Computed values

rev-vdW-DF2 gives the reaction HfH(NH2)CpCl* → HfHCpCl* + NH2* on Hf/N-terminated HfN(100) a length of the breaking Hf-N bond in the transition state of 3.08 angstrom, a rigid-slab imaginary frequency at the first-order saddle point, given as a positive number of 189 1/cm, a net Bader charge of the adsorbate at the transition state of -0.97 e and a ZPVE correction to the forward barrier height of -0.04 eV.